DFT results

bixbyite In₂O₃, Cd on the In site (CdIn), charge +1, spin 1, on the In site with 6 O at a mean 2.19 Å, about C2 symmetry, nucleus: Cd with 6 O at 2.15 to 2.36 Å, part of the defect, 2.34 Å from the atom with the most spin by HSE06 (remark: a lower, rearranged state exists; the isotropic part lacks core polarization) => cadmium-111 principal hyperfine constant smallest in magnitude 377 MHz, principal component of the ¹¹¹Cd A tensor intermediate in absolute value 393 MHz, principal component of the ¹¹¹Cd A tensor largest in absolute value 410 MHz